Calculated properties

Calculations on Al on Si's site next to B on Si's site in β-Si3N4 (P63/m) (in its lowest form at each charge) with r2SCAN meta-GGA (remark: its two charges lie on unlike sites or axes; not checked against measurements) yield an acceptor ionization energy (0/-) of 0.18 eV, a shift per unit pressure of the (0/-1) defect level measured from the valence band edge, E$_{T}$ − E$_{V}$ of -12 meV/GPa and a rate of change with pressure of E$_{C}$ − E$_{T}$ for the (0/-1) level of 26 meV/GPa.
With HSE06 hybrid DFT, we obtain for F on S's site in free-standing monolayer MoS2 (2H) under 4% biaxial tension (remark: such values missed their lab check) a (+/0) thermodynamic transition level above the valence band edge of 0.47 eV, a donor ionization energy (+/0) of 0.82 eV and a defect level ε(+1/0) with respect to the vacuum level of -5.68 eV.
With r2SCAN+rVV10 with HSE06 band edges + a hydrogenic model with r2SCAN's band mass, we obtain for Li$_\text{i}$ in tetragonal ordered Mg$_{0.5}$Zn$_{0.5}$Se (#115) (ordered phase of the alloy) (remark: a lower state may be missing; the host's gap may be too narrow) a (+/0) thermodynamic transition level above the valence band edge of 2.90 eV and a donor ionization energy (+/0) of 0.04 eV.
With G₀W₀@r2SCAN + r2SCAN relaxation energies, we obtain for Pd$_\text{i}$ in Aurivillius-phase strontium bismuth tantalate (#36) (remark: a lower state may be missing; less sure for a partly filled d or f shell; a charge may not be stable; the host's gap is unsure; not converged with the cell's size; not checked against measurements) a (4+/3+) thermodynamic transition level above the valence band edge of 1.11 eV, a (3+/2+) thermodynamic transition level above the valence band edge of 1.14 eV, a (2+/+) thermodynamic transition level above the valence band edge of 2.48 eV and a (+/0) thermodynamic transition level above the valence band edge of 2.71 eV.
Calculations on F on As's site in free-standing monolayer arsenene (buckled honeycomb) with r2SCAN+rVV10 with spin–orbit coupling (remark: the same atoms are lower as another defect; such values missed their lab check) yield an acceptor ionization energy (0/-) of 1.47 eV, a (0/-) thermodynamic transition level below the conduction band edge of 0.33 eV and a defect level ε(0/-1) with respect to the vacuum level of -4.08 eV.
With HSE06 hybrid DFT, we obtain for Hf$_\text{C}$ in cubic diamond (carbon) (global-minimum configuration found for each charge state) a (+/0) thermodynamic transition level above the valence band edge of 0.51 eV, a shift per unit pressure of the (+1/0) defect level measured from the valence band edge, E$_{T}$ − E$_{V}$ of 1 meV/GPa and a rate of change with pressure of E$_{C}$ − E$_{T}$ for the (+1/0) level of 4 meV/GPa.
Calculations on Li$_\text{Ge}$ in quartz-type germania with HSE06 hybrid DFT (remark: a charge may not be stable; the host's gap may be too narrow) yield a (+/0) thermodynamic transition level above the valence band edge of 2.53 eV, a donor ionization energy (+/0) of 3.05 eV, an acceptor ionization energy (0/-) of 2.64 eV and a (0/-) thermodynamic transition level below the conduction band edge of 2.95 eV.
With r2SCAN with HSE06 band edges, we obtain for As$_\text{Zn}$ in cubic ordered ZnSe$_{0.25}$S$_{0.75}$ (#215) (ordered phase of the alloy) (remark: a charge may not be stable; the host's gap may be too narrow) a (2+/+) thermodynamic transition level above the valence band edge of 0.21 eV and a (2+/+) thermodynamic transition level below the conduction band edge of 2.83 eV.
With r2SCAN meta-GGA, we obtain for Sn$_\text{La}$ in hexagonal lanthana (#164) (spin-polarized, total moment 1 μB at charge state -2 and 0 μB at charge state -3) (remark: one charge is never the lowest (negative U); the same atoms are lower as another defect; this method missed its lab check) a (2-/3-) thermodynamic transition level above the valence band edge of 3.57 eV and a (2-/3-) thermodynamic transition level below the conduction band edge of 0.66 eV.
Calculations on the Ti$_\text{Hf}$–Mg$_\text{Hf}$ pair in ordered Hf$_{0.5}$Zr$_{0.5}$O$_{2}$ (#7) (alloy with ordered site occupancies, energetically preferred defect structure taken separately for each charge) with DD-r2SCAN (remark: the pair may not be bound; its two charges lie on unlike sites or axes; not checked against measurements) yield a (2-/3-) thermodynamic transition level above the valence band edge of 4.45 eV, a shift per unit pressure of the (-2/-3) defect level measured from the valence band edge, E$_{T}$ − E$_{V}$ of 24 meV/GPa and a rate of change with pressure of E$_{C}$ − E$_{T}$ for the (-2/-3) level of -11 meV/GPa.
Calculations on the V$_\text{Al}$–Mg$_\text{Al}$ pair in aluminum nitride (spin-polarized, total moment 2 μB at charge state -2 and 1 μB at charge state -3) with HISS (remark: the pair isn't bound at some charges; this method missed its lab check) yield a (2-/3-) thermodynamic transition level above the valence band edge of 3.40 eV and a (2-/3-) thermodynamic transition level below the conduction band edge of 3.22 eV.
Calculations on Co$_\text{Ge}$ in cristobalite-like germanium diselenide (#122) with r2SCAN+rVV10 with HSE06 band edges (remark: less sure for a partly filled d or f shell; this method missed its lab check) yield a (+/0) thermodynamic transition level above the valence band edge of 0.23 eV, a donor ionization energy (+/0) of 2.15 eV, an acceptor ionization energy (0/-) of 0.81 eV, a (0/-) thermodynamic transition level below the conduction band edge of 1.56 eV, a (-/2-) thermodynamic transition level above the valence band edge of 1.50 eV and a (-/2-) thermodynamic transition level below the conduction band edge of 0.87 eV.
Calculations on Co$_\text{Zr}$ in orthorhombic PZO with r2SCAN with HSE06 band edges (remark: less sure for a partly filled d or f shell; an unsure finite-size correction; the host's gap is unsure; this method missed its lab check) yield a (7+/6+) thermodynamic transition level above the valence band edge of 0.48 eV and a (7+/6+) thermodynamic transition level below the conduction band edge of 3.38 eV.
Calculations on Gd$_\text{B}$ in c-boron phosphide with DD-RSH-CAM (remark: not converged with the cell's size; 4f levels left out) yield a (+/0) thermodynamic transition level above the valence band edge of 0.39 eV and a donor ionization energy (+/0) of 1.56 eV.
Calculations on Be$_\text{Zr}$ in zircon (ZrSiO$_{4}$) with DD-RSH-CAM yield a (3+/2+) thermodynamic transition level above the valence band edge of 1.50 eV, a (3+/2+) thermodynamic transition level below the conduction band edge of 6.50 eV, a (2+/0) thermodynamic transition level above the valence band edge of 2.15 eV and a (2+/0) thermodynamic transition level below the conduction band edge of 5.85 eV.
With r2SCAN+rVV10 with HSE06 band edges, we obtain for W$_\text{i}$ in rock-salt lead(II) sulfide (remark: a lower state may be missing; spin-orbit coupling matters here, and is left out; less sure for a partly filled d or f shell; a charge may not be stable; an unsure finite-size correction; this method missed its lab check) a (6+/5+) thermodynamic transition level above the valence band edge of 0.07 eV and a (6+/5+) thermodynamic transition level below the conduction band edge of 0.73 eV.
With r2SCAN meta-GGA, we obtain for substitutional Mn on the Y site in cubic Y₂O₃ (Ia3̄, No. 206) (on the Y site with 6 O neighbours at a mean 2.28 Å, net spin 4 μB at charge 0 and 5 μB at charge -1) (remark: this method missed its lab check) an acceptor ionization energy (0/-) of 2.39 eV and a (0/-) thermodynamic transition level below the conduction band edge of 2.29 eV.
Calculations on interstitial Pt in Al7BN8 (Cm) (an ordered alloy) with DD-RSH-CAM (remark: a lower state may be missing; spin-orbit coupling matters here, and is left out; less sure for a partly filled d or f shell; this method missed its lab check) yield a (4+/2+) thermodynamic transition level above the valence band edge of 1.09 eV, a (4+/2+) thermodynamic transition level below the conduction band edge of 4.81 eV, a (2+/+) thermodynamic transition level above the valence band edge of 1.24 eV, a (2+/+) thermodynamic transition level below the conduction band edge of 4.66 eV, a (+/0) thermodynamic transition level above the valence band edge of 1.91 eV and a donor ionization energy (+/0) of 3.98 eV.
With r2SCAN meta-GGA, we obtain for the H$_\text{i}$–Y$_\text{Hf}$ pair in ferroelectric orthorhombic hafnia (global-minimum configuration found for each charge state) (remark: not checked against measurements) a (0/2-) thermodynamic transition level above the valence band edge of 3.24 eV, a shift per unit pressure of the (0/-2) defect level measured from the valence band edge, E$_{T}$ − E$_{V}$ of 6 meV/GPa and a rate of change with pressure of E$_{C}$ − E$_{T}$ for the (0/-2) level of 5 meV/GPa.
With HSE06 hybrid DFT, we obtain for the Si$_\text{i}$–Bi$_\text{Si}$ pair in silicon (global-minimum configuration found for each charge state) an acceptor ionization energy (0/-) of 0.88 eV, a shift per unit pressure of the (0/-1) defect level measured from the valence band edge, E$_{T}$ − E$_{V}$ of -13 meV/GPa and a rate of change with pressure of E$_{C}$ − E$_{T}$ for the (0/-1) level of -4 meV/GPa.
With HSE06 hybrid DFT, we obtain for W$_\text{i}$ in cubic ordered In$_{0.25}$Al$_{0.75}$P (#215) (ordered phase of the alloy) (remark: a lower state may be missing; spin-orbit coupling matters here, and is left out; less sure for a partly filled d or f shell; the host's gap may be too narrow; this method missed its lab check) a (2+/+) thermodynamic transition level above the valence band edge of 0.77 eV, a (2+/+) thermodynamic transition level below the conduction band edge of 1.63 eV, a (+/0) thermodynamic transition level above the valence band edge of 1.33 eV and a donor ionization energy (+/0) of 1.07 eV.
With r2SCAN meta-GGA, we obtain for the V$_\text{Ga}$–Zn$_\text{Ga}$ pair in gallium arsenide (spin-polarized, total moment 2 μB at charge state 0 and 1 μB at charge state -1) (remark: the same atoms are lower as another defect; it has rearranged away from the named sites; the spin is unsure; this method missed its lab check) an acceptor ionization energy (0/-) of 0.19 eV and a (0/-) thermodynamic transition level below the conduction band edge of 0.77 eV.
With G₀W₀@r2SCAN + r2SCAN relaxation energies, we obtain for Gd on Si's site in HfSiO4 (I41/amd) (remark: a charge may not be stable; the host's gap may be too narrow; the carriers probably lie mostly on the host's atoms; not converged with the cell's size; not checked against measurements; 4f levels left out) a (2+/+) thermodynamic transition level above the valence band edge of 0.82 eV.
Calculations on W$_\text{Al}$ in alpha-aluminum oxide (#167) (spin-polarized, total moment 2 μB at charge state +1 and 3 μB at charge state 0) with r2SCAN meta-GGA (remark: a lower state was found; this method missed its lab check) yield a (+/0) thermodynamic transition level above the valence band edge of 3.57 eV and a donor ionization energy (+/0) of 3.58 eV.
With HSE06 hybrid DFT, we obtain for Cu$_\text{Nb}$ in B-niobium(V) oxide (#15) (remark: less sure for a partly filled d or f shell; a charge may not be stable; the host's gap is unsure; this method missed its lab check) a (3-/4-) thermodynamic transition level above the valence band edge of 4.04 eV and a (3-/4-) thermodynamic transition level below the conduction band edge of 0.04 eV.
Calculations on Co$_\text{Zn}$ in sphalerite (zinc sulphide) (spin-polarized, total moment 3 μB at charge state 0 and 2 μB at charge state -1) with r2SCAN meta-GGA (remark: this method missed its lab check) yield an acceptor ionization energy (0/-) of 2.30 eV and a (0/-) thermodynamic transition level below the conduction band edge of 0.41 eV.
Calculations on the Li$_\text{i}$–As$_\text{N}$ pair in gallium nitride (global-minimum configuration found for each charge state) with DD-r2SCAN (remark: the pair may not be bound; not checked against measurements) yield a (2+/+) thermodynamic transition level above the valence band edge of 0.24 eV, a shift per unit pressure of the (+2/+1) defect level measured from the valence band edge, E$_{T}$ − E$_{V}$ of -3 meV/GPa and a rate of change with pressure of E$_{C}$ − E$_{T}$ for the (+2/+1) level of 40 meV/GPa.
With G₀W₀@r2SCAN + r2SCAN relaxation energies, we obtain for Pd$_\text{i}$ in alpha-tellurium dioxide (remark: a lower state may be missing; less sure for a partly filled d or f shell; an unsure finite-size correction; a charge may not be stable; the host's gap may be too narrow; not converged with the cell's size; not checked against measurements) a (4+/3+) thermodynamic transition level above the valence band edge of 0.49 eV and a (3+/2+) thermodynamic transition level above the valence band edge of 0.27 eV.
With r2SCAN+rVV10 with HSE06 band edges, we obtain for Ni$_\text{Cd}$ in cadmium telluride (remark: spin-orbit coupling matters here, and is left out; less sure for a partly filled d or f shell; this method missed its lab check) an acceptor ionization energy (0/-) of 1.16 eV and a (0/-) thermodynamic transition level below the conduction band edge of 0.42 eV. Experimentally, CdTe (F-43m) has a defect level below the conduction band of 0.92 eV (for Ni, deep acceptor, Cd site).
With G₀W₀@r2SCAN + r2SCAN relaxation energies, we obtain for C$_\text{Mg}$ in cubic ordered Mg$_{0.25}$Zn$_{0.75}$Se (#215) (ordered phase of the alloy) (remark: the host's gap may be too narrow; not converged with the cell's size; not checked against measurements) a (2+/+) thermodynamic transition level above the valence band edge of 1.31 eV.
Calculations on Bi$_\text{Ge}$ in alpha-germanium selenide with HSE06 hybrid DFT (remark: spin-orbit coupling matters here, and is left out; this method missed its lab check) yield a (+/-) thermodynamic transition level above the valence band edge of 1.19 eV and a (+/-) thermodynamic transition level below the conduction band edge of 0.18 eV.
Calculations on Ga on Zn's site next to Zn on Ga's site in InGaZnO4 (P2/m) (with its cations ordered, net spin 1 μB at charge +1 and 0 μB at charge 0, in a metastable form at charge +1) with HSE06 hybrid DFT yield a (+/0) thermodynamic transition level above the valence band edge of 0.16 eV and a donor ionization energy (+/0) of 2.86 eV.